formula	symmetry	system	method	remark	result
TaCo3	I4/mmm	-	r2SCAN	-	E_form 0.0 eV atom⁻¹
Mo₂WPt₆Ni₃ intermetallic	Cmmm	-	EAM (force field)	-	G_VRH 39.66 GPa; Young's modulus E in the Hill approximation 111.2 GPa; highest Γ-point phonon frequency of the simulation cell 214.4 cm⁻¹; VRH Poisson's ratio 0.402; longitudinal acoustic velocity (polycrystalline average) 3.822 km/s; v_t (polycrystal) 1.544 km/s
Ta₂Ni₉Al intermetallic	P4/mmm	neutral Al-on-Ni antisite defect (AlNi) (site 4 of 4), 48-atom supercell, elemental reference states	r2SCAN	-	ΔE_f 0.9 eV
Na₃Cu₃P₂S₈	P1	-	r2SCAN	-	E_form -0.7 eV atom⁻¹
barium thallium zinc sulfide Ba₇Tl₁₃ZnS₁₄	R3	-	MS1	-	maximum site-projected spin moment 0.106 μ_B
Na3TeH	Pm-3m	Sb substituting for Te, 1 in 8	LDA	-	net magnetic moment of the simulation cell (spin only) 1 μ_B; maximum site-projected spin moment 0.767 μ_B
YCoAl₅ intermetallic	P4/mmm	Co-site Fe (FeCo), 25% Fe-doped	PBEsol+DMFT	-	largest lasting magnetic moment of any d shell in the paramagnetic regime 0.180 μ_B; highest instantaneous on-site magnetic moment of the d electrons 1.663 μ_B
Nb₂TeS₂	Cm	-	MACE-MPA-0 (machine-learned potential)	doubtful: it relaxed to a cell whose proportions differ from the given one's by over 8%	G_VRH 15.98 GPa; Young's modulus E in the Hill approximation 40.06 GPa; highest Γ-point phonon frequency of the simulation cell 341.7 cm⁻¹; ΔE_mix vs. C2/m Nb₂Te₃ and C2/m Nb₂S₃ 46.89 meV atom⁻¹; VRH Poisson's ratio 0.254; longitudinal acoustic velocity (polycrystalline average) 3.001 km/s
barium oxide BaO	P4₂/mnm	Ba-site Sr (SrBa), 1 in every 16 substituted	PBEsol	-	substitutional energy -0.2 eV
Bi₃Se₃O	P6₃/m	O-site F (FO), 1 in every 4 substituted	HISS	doubtful	mean density of states in a window of roughly ±0.4 eV centred on E_F 0.296 states/eV per atom
hafnium platinum selenide Hf₃PtSe₈	C2/m	isolated sheet, 2-layer	N12	-	computed band gap 0.5 eV
Hf₂PtSe₄Te₂	-	isolated sheet	WC	doubtful	E_vac − E_CBM 4.7 eV
Cs2HfBrI5	I4mm	neutral I-on-Hf antisite, 36-atom cell, from the pure elements	HSE06	doubtful: it includes the strain energy of another functional's geometry	ΔE_f 7.6 eV
IrIn₃ intermetallic	Pnma	(110)-oriented surface, 8.3 Å thick film	vdW-DF-C09	-	mean density of states in a window of roughly ±0.2 eV centred on E_F 0.423 states/eV per atom
Zr2Ti3Al	P-62c	neutral Al-on-Zr antisite, 36-atom cell, from the pure elements	r2SCAN	-	ΔE_f -0.1 eV
TiPd₃ intermetallic	I4/mmm	neutral vacancy on the Pd sublattice (VPd) (site 2 of 2), calculated in a cell of 32 atoms	HSEsol	-	mean density of states in a window of roughly ±0.4 eV centred on E_F 0.375 states/eV per atom